DFT results

With r²SCAN+rVV10, we obtain for the reaction MoCl5 → MoCl4* + Cl* on bare Pt(111) (1.07 nm² cell) (remark: its electronic state is in doubt) a q_Bader of the reacting Pt atom at the transition state of -0.22 e, a q_Bader of the reacting Mo atom at the transition state of 1.71 e and a q_Bader of the reacting Cl atom at the transition state of -0.39 e.